Calculated properties

r2SCAN+rVV10 on r2SCAN geometries gives one impact of a neutral 50 eV Ar atom on bare TiN(100) slab (incident at 30° from the normal, on a line that passes 0.06 Å from N at the top and 1.98 Å from Ti 0.2 Å below the top, slab at 0 K, at the moment of the greatest force on the projectile) (remark: not checked against measurements; one trajectory, not a mean) a relative potential energy (reference: substrate at rest, projectile far from the surface) of 18.25 eV.